First-principles data

We ran transition-state theory on HSE06-D3(BJ)//r2SCAN+rVV10 with a ωB97M-V cluster correction on the etch step (*Si)2(*SiH)Si(CH3) + HCl(g) → (*Si)2SiCl(CH3) + *SiH2 (HCl breaking the Si-Si dimer bond) on hydrogen-passivated Si(100)-2×1 surface with one hydrogen atom on each dimer atom (1.18 nm² cell) (remark: r2SCAN+rVV10 missed its lab check on barriers) and found that its log10 reaction rate (s⁻¹ per free site, from gas, 1 Torr, 25 °C) is -18.5, its log10 reaction rate (s⁻¹ per free site, from gas, 1 Torr, 250 °C) is -9.3, its log10 reaction rate (s⁻¹ per free site, from gas, 1 Torr, 600 °C) is -4.3 and its log10 of the rate constant in s⁻¹ for reaction from the adsorbed state at 25 °C is -11.4.
When the reaction O-MoCl3(OH)* + H2O → O-MoCl2(OH)2* + HCl (co-reactant's ligand exchange; following O-H* + MoCl5 → O-MoCl4* + HCl and then O-MoCl4* + H2O → O-MoCl3(OH)* + HCl; the grafted Mo is bonded to one O of the surface) on silanol-terminated SiO$_{2}$(101) in the α-cristobalite structure, α$_{OH}$ = 4.9 OH/nm² (single silanols only) (1.63 nm² cell) is calculated with transition-state theory on RPBE//r2SCAN+rVV10 (remark: r2SCAN+rVV10 missed its lab check on barriers; the products lie above the transition state), the base-10 logarithm of the per-site rate (s⁻¹, per free site) of barrier crossing from the gas at 1 Torr and 200 °C is -1.3, the base-10 logarithm of the per-site rate (s⁻¹, per free site) of barrier crossing from the gas at 1 Torr and 300 °C is -0.8, the base-10 logarithm of the per-site rate (s⁻¹, per free site) of barrier crossing from the gas at 1 Torr and 400 °C is -0.5, the log10 of the rate constant in s⁻¹ from the adsorbed state at 100 °C is 3.4, the log10 of the rate constant in s⁻¹ from the adsorbed state at 200 °C is 5.1 and the log10 of the rate constant in s⁻¹ from the adsorbed state at 300 °C is 6.3.